Q: What does PBE0-D3(BJ)//ωB97X-D3(BJ) give for the gas-phase DEA reaction AlFBr + e⁻ → AlF + Br⁻ (remark: not checked against measurements)?
A: The thermochemical threshold Eth(0 K) is -0.90 eV.

Task: estimate the PBE0-D3(BJ)//ωB97X-D3(BJ) result for electron-impact ion-pair formation of Sn⁺ and Cl⁻ from gas-phase SnCl (remark: not checked against measurements).
Answer: thermochemical threshold Eth(0 K) 7.52 eV

Task: estimate the PBE0-D3(BJ)//ωB97X-D3(BJ) result for the gas-phase dissociative ionization e⁻ + Ti(NMe2)4 → Ti(NMe2)3 + NMe2⁺ + 2 e⁻ (remark: not checked against measurements; a ground state's spin is unsure; the ion is taken intact, though it has a lower isomer).
Answer: thermochemical threshold Eth(0 K) 11.94 eV

Q: What does B2GP-PLYP-D3(BJ)//ωB97X-D3(BJ) give for the gas-phase dissociative electron attachment e⁻ + nPrSH → CH2CH2SH + CH3⁻ (parent molecule: 1-propanethiol) (remark: not checked against measurements)?
A: The thermochemical threshold Eth(0 K) is 3.70 eV.

Task: estimate the CCSD(T)//ωB97X-D3(BJ) result for the gas-phase dissociative electron attachment e⁻ + SiPh(OMe) → Si(OMe) + Ph⁻ (remark: not checked against measurements).
Answer: thermochemical threshold Eth(0 K) 2.61 eV

Task: estimate the PBE0-D3(BJ)//ωB97X-D3(BJ) result for the gas-phase dissociative electron attachment e⁻ + BH2(SiMe3) → BH2 + SiMe3⁻ (remark: not checked against measurements).
Answer: thermochemical threshold Eth(0 K) 2.87 eV

Task: estimate the PBE0-D3(BJ)//ωB97X-D3(BJ) result for the gas-phase ion-pair formation e⁻ + GaMe2(AsH3) → GaMe2⁻ + AsH3⁺ + e⁻ (remark: not checked against measurements).
Answer: thermochemical threshold Eth(0 K) 9.08 eV

Task: estimate the B2GP-PLYP-D3(BJ)//ωB97X-D3(BJ) result for the gas-phase dissociative electron attachment e⁻ + Zn(OH)(iPr-amd) → Zn(iPr-amd)⁻ + OH (iPr-amd: N,N'-diisopropylacetamidinato) (remark: not checked against measurements).
Answer: thermochemical threshold Eth(0 K) 3.31 eV

Task: estimate the r2SCAN-D4//ωB97X-D3(BJ) result for the gas-phase dissociative ionization e⁻ + nHexNH2 → CH3CH2CH2CH2CH2CH2NH⁺ (rearranged) + H + 2 e⁻ (parent molecule: hexylamine).
Answer: thermochemical threshold Eth(0 K) 9.23 eV

Task: estimate the B2GP-PLYP-D3(BJ)//ωB97X-D3(BJ) result for the gas-phase dissociative ionization e⁻ + W(O)Me → WO⁺ + CH3 + 2 e⁻ (remark: not checked against measurements).
Answer: thermochemical threshold Eth(0 K) 10.51 eV

Q: What does r2SCAN-D4//ωB97X-D3(BJ) give for the gas-phase dissociative electron attachment e⁻ + RhH(PF3)4 → RhH(PF3)3 + PF3⁻ (remark: not checked against measurements)?
A: The thermochemical threshold Eth(0 K) is 1.65 eV.

Task: estimate the ωB97M-V//ωB97X-D3(BJ) result for the gas-phase dissociative electron attachment e⁻ + Hf(SiH3)(OMe)3 → Hf(OMe)3 + SiH3⁻ (remark: not checked against measurements).
Answer: thermochemical threshold Eth(0 K) 1.52 eV

Task: estimate the ωB97M-V//ωB97X-D3(BJ) result for the electron-attachment-induced fragmentation of vapor-phase NiOBr into NiO⁻ and neutral Br (remark: not checked against measurements; a ground state's spin is unsure).
Answer: thermochemical threshold Eth(0 K) 1.56 eV

Task: estimate the r2SCAN-D4//ωB97X-D3(BJ) result for dissociative ionization of gaseous GeHI3 into GeI3 + H⁺ + 2 e⁻ by electron impact (remark: not checked against measurements).
Answer: thermochemical threshold Eth(0 K) 16.39 eV

Task: estimate the PBE0-D3(BJ)//ωB97X-D3(BJ) result for the gas-phase electron-impact dissociative ionization e + WF3 → WF2⁺ + F + 2e (remark: not checked against measurements; a ground state's spin is unsure).
Answer: thermochemical threshold Eth(0 K) 13.78 eV

Task: estimate the PBE0-D3(BJ)//ωB97X-D3(BJ) result for the gas-phase DEA reaction HCOF + e⁻ → CHF + O⁻ (remark: not checked against measurements).
Answer: thermochemical threshold Eth(0 K) 6.74 eV

Task: estimate the PBE0-D3(BJ)//ωB97X-D3(BJ) result for the gas-phase dissociative electron attachment e⁻ + LaEtCl2 → LaEtCl⁻ (rearranged) + Cl (remark: not checked against measurements).
Answer: thermochemical threshold Eth(0 K) 4.52 eV

Task: estimate the ωB97M-V//ωB97X-D3(BJ) result for the gas-phase dissociative ionization e⁻ + BMe3(NMe3) → BMe3 + NMe3⁺ + 2 e⁻ (remark: not checked against measurements).
Answer: thermochemical threshold Eth(0 K) 8.38 eV

Task: estimate the r2SCAN-D4//ωB97X-D3(BJ) result for the gas-phase DEA reaction InI2 + e⁻ → InI + I⁻ (remark: not checked against measurements).
Answer: thermochemical threshold Eth(0 K) -1.82 eV

Q: What does ωB97M-V//ωB97X-D3(BJ) give for the gas-phase dissociative ionization e⁻ + AsHEt → AsH + C2H5⁺ + 2 e⁻ (remark: not checked against measurements)?
A: The thermochemical threshold Eth(0 K) is 10.39 eV.

Q: What does B2GP-PLYP-D3(BJ)//ωB97X-D3(BJ) give for the gas-phase electron-impact dissociative ionization e + SeHI → SeH⁺ + I + 2e (remark: not checked against measurements)?
A: The thermochemical threshold Eth(0 K) is 11.39 eV.

Task: estimate the ωB97M-V//ωB97X-D3(BJ) result for the gas-phase dissociative ionization e⁻ + GeMe2(OMe)2 → GeMe(OMe)2 + CH3⁺ + 2 e⁻ (remark: not checked against measurements).
Answer: thermochemical threshold Eth(0 K) 13.19 eV

Task: estimate the ωB97M-V//ωB97X-D3(BJ) result for the gas-phase dissociative electron attachment e⁻ + EtSH → CH2CH2SH + H⁻ (parent molecule: ethanethiol) (remark: not checked against measurements).
Answer: thermochemical threshold Eth(0 K) 3.50 eV

Task: estimate the PBE0-D3(BJ)//ωB97X-D3(BJ) result for the gas-phase dissociative ionization e⁻ + NbI4 → NbI3⁺ + I + 2 e⁻ (remark: not checked against measurements; includes a large, rough spin-orbit shift).
Answer: thermochemical threshold Eth(0 K) 10.30 eV